HSE06-D3(BJ)//r2SCAN+rVV10 run on methyl-functionalized amorphous SiO2 (model of SiOCH) with 2.8 Si-CH3/nm² and 1.4 OH/nm², pentakis(dimethylamido)tantalum adsorbed on a full inhibitor layer of acetic acid (bound by AcOH + OH* → C2H3O2* + H2O; 0.7 per nm²), 1.45 nm² surface unit cell (remark: not checked against measurements; one patch of a glass that a learned potential made; the slab may have a lower form) finished: ΔE_ads for the molecularly adsorbed state (negative = stable) = -0.77 eV
DFT (r2SCAN) run on InGaZnO4 (space group P2/m), Os on Ga's site, with its cations ordered, net spin 2 μB at charge +1 and 3 μB at charge 0 (remark: one charge would lose its carrier to a band; this method missed its lab check) finished: (+/0) defect level above the top of the valence band = 1.94 eV, (+/0) defect level below the bottom of the conduction band = -0.14 eV
RPBE on rescaled rev-vdW-DF2 geometries run on In_Al defect 4.3 Å beneath the Al/Rh-terminated (110) surface of RhAl (remark: the same calculation in rev-vdW-DF2 missed its lab check on pure metals) finished: ΔE for host + InH3(g) → host with In in place of one Al + 3/2 H2(g) + Al(s) = 0.31 eV
B3LYP-D4/C-PCM with 12 explicit outer waters run on monoanion [Cu(CH2N5)2]⁻ in water solution, linear, singlet, ligand bound by 2 ring N; ligand, in any protonation state: 5-aminotetrazolate finished: mean length of the bonds between Cu and the ligand's endocyclic N = 1.882 Å, number of hydrogen bonds donated to outer-sphere water molecules = 2, nHB accepted from outer-shell waters = 7
HISS run on SiO2 on Si(001), Si dangling bond (backed by three Si, a model of the Pb1 centre) with added Br near the interface, 0.7 Å into the Si from interface 2 (remark: one site in one model; the site was built around H, so may be tight; a lower structure may be missing; not checked against measurements) finished: ΔE_pass (molecular Br2 reference, EF at Si midgap, negative if exothermic) = -1.84 eV, energy of passivation by HBr with elimination of 1/2 H2 (EF midway between the Si VBM and CBM, negative if exothermic) = -1.27 eV
r2SCAN+rVV10 run on hexafluoroacetylacetone (enol) adsorbed on bare NiSi(010), in the setting Pnma, whose b is the shortest axis, intact molecule, surface coverage 0.89 nm^-2 (remark: the thin slab distorts; the surface is metastable, as it has a lower form) finished: deformation energy of the surface = 0.48 eV, E_def(adsorbate) = 3.66 eV, interaction term of the adsorption energy, with adsorbate and surface in their deformed geometries = -7.22 eV, non-local van der Waals contribution to the adsorption energy = -0.72 eV
r2SCAN+rVV10 on rev-vdW-DF2 geometries run on pristine m-HfO2(-111), ordered monolayer of the phosphonic acid C11H25O3P (R-PO(OH)2 → RPO3H* + H*, R = undecyl, H* on a surface anion), 4.58 molecules/nm², 2 per cell (remark: this kind of calculation missed its lab check; such changes were mostly too negative; a proton has passed between the heads, so the equation gives their average form) finished: work function shift relative to the uncoated surface, from the vacuum potential step in the absence of band bending = -1.28 eV
ωB97M-V//ωB97X-D3(BJ) run on LiCl(g) + e⁻ → Li(g) + Cl⁻(g) (remark: not checked against measurements) finished: reaction threshold energy from thermochemistry at 0 K = 1.25 eV
TASK run on Zn on Al's site near the interface of amorphous Al2O3 on amorphous InGaZn4O7, 2.1 Å into the amorphous Al2O3 from interface 1, at a site bonded to 4 O (remark: one site in one model; shallow levels aren't counted) finished: stable charge state across the a-InGaZn4O7 band gap = -1 e
rev-vdW-DF2 run on van der Waals stack of two oppositely oriented SnSe2 monolayers in the AbC AcB arrangement, stacking read from the bottom up, capitals denote anions, doped in a symmetric double-gate geometry, carrier temperature 300 K, ions clamped, steps taken as upper minus lower vacuum after extrapolating each to halfway between the outermost atomic planes (remark: the same calculation in r2SCAN+rVV10 missed its lab check) finished: ΔV at ne = 3×10¹³ cm⁻² = -6.4 mV
ωB97X-D3(BJ) run on gaseous SiH3(OPh)⁻, doublet, anion of: (phenoxy)silane (remark: the ion is at best metastable) finished: maximum spin population from Hirshfeld analysis on one lone hydrogen atom attached to the central silicon atom = 0.14, Hirshfeld spin population on the phenoxo ligand = 0.18
scalar-relativistic r2SCAN run on isolated neutral K–Cr atom pair, lowest-lying state found, unrestricted orbitals finished: net number of unpaired electrons at 1.1 Å = 3, net number of unpaired electrons at 1.2 Å = 3, net number of unpaired electrons at 1.3 Å = 3, net number of unpaired electrons at 1.4 Å = 3, net number of unpaired electrons at 1.5 Å = 5, net number of unpaired electrons at 1.6 Å = 5
r2SCAN with HSE06 band edges run on GaAl7N8 (space group Cm), N-site H, chemically ordered alloy, 4b position with a first shell of 3 Al and 1 Ga at a mean radius of 1.90 Å (remark: a charge may not be stable; the host's gap may be too narrow) finished: (-/2-) defect level above the top of the valence band = 5.19 eV, (-/2-) defect level below the bottom of the conduction band = 0.04 eV
ωB97M-V/SMD//B3LYP-D4 run on NH3-mediated hydrolytic cleavage of the Si–Si bond of the silicon model cluster SiH2(SiH3)-SiH3 in water, plus 3 explicit H2O, etchant conc. 1 M, proceeding associatively (remark: this method missed its lab check) finished: Gibbs free energy of the reactant complex relative to the separated reactants at 25 °C = 28.8 kJ mol⁻¹, Gibbs free energy of the first transition state (Si-O bond formation) relative to the separated reactants at 25 °C = 79.5 kJ mol⁻¹, Gibbs free energy of the first intermediate (adduct) relative to the separated reactants at 25 °C = 74.2 kJ mol⁻¹, free energy of the second transition state (Si–Si bond breaking) with respect to the isolated reactants at 25 °C = 85.0 kJ mol⁻¹, Gibbs free energy of the second intermediate (bond cleaved, new group on the central atom) relative to the separated reactants at 25 °C = 74.4 kJ mol⁻¹, free energy of the H-transfer transition state TS3 relative to the isolated reactants at 25 °C = 76.6 kJ mol⁻¹
r2SCAN on r2SCAN+rVV10 geometries run on OH/H-terminated Si(100)-(2×1) (one of each per dimer, all OH on the same side of the dimer row), O atom (in C5H8O2; bonded to C, and to Si of the surface; accepting an H bond from O) of reacted acetylacetone (enol) (inserted into a surface Si-Si bond), θ = 0.85 nm⁻² (remark: other products may be lower) finished: ground-state Bader charge of O = -1.41 e, atoms-in-molecules (AIM) charge on O with the core vacancy present and its charge counted = -0.83 e, Bader electrons gained by the adsorbate upon core-hole creation (overestimates the charge transfer) = 0.29
HSE06 on r2SCAN+rVV10 geometries run on polar orthorhombic (Pca21) HfO2 with Sr on 3.12% of the cation sites and compensating vacancies on 1.56% of the O sites, stress-free, one quasi-random Hf31SrO63 cell, uniform polarization reversal with the polar and spacer layers swapping roles (remark: another path to the same state is lower) finished: calculated bandgap (at the transition state) = 5.38 eV